Calculated properties

OFR2 predicts that Ti2Fe2CoIrIn2 (P-4m2) (remark: doubtful: it includes the strain energy of another functional's geometry) has a ΔE_mix vs. F-43m TiFeIrIn and F-43m TiFeCoIn of 4.281 meV/atom.